DFT results

Compound; Space group; System; Functional; Shortest interatomic distance from Te in the bulk crystal (charge state +2) [Å]; Löwdin atomic charge on Te in the bulk (q = +2) [e]
Si; Fd-3m; Te substituting for Si at the 90° Shockley partial, Burgers vector 1/6⟨112⟩, line along ⟨110⟩, glide plane (111), core structure: glide set, with the double-period reconstruction, one defect per 15.4 Å of line; r²SCAN; 2.63; 0.43